Calculated properties

Formula  Space group  Theory  Magnetic moment [μB/atom]
GeK4Se4  P-43n, cubic  r2SCAN+rVV10  0.0
NbGeAs  P4/nmm  r2SCAN meta-GGA  0.0
Cr4OsGaC2  P-6m2  r2SCAN meta-GGA  0.0
Co4Pt  P21/m, monoclinic  r2SCAN+rVV10  1.6